Computed values

bare Co(0001), surface Co atom (bonded to 9 Co, and to Al of the adsorbate; level with the adsorbate-free surface's top heavy atom; one of 3 alike) beside the adsorbed product of the step AlMe3 → AlMe2* + Me*, coverage 1.19 per nm² by PBEsol ΔSCF on r²SCAN+rVV10 geometries (remark: its lab check passed, but had no case like this; the product may have lower forms; about the mean of a spin-split line) → Co 2p3/2 CLS relative to the substrate component -0.15 eV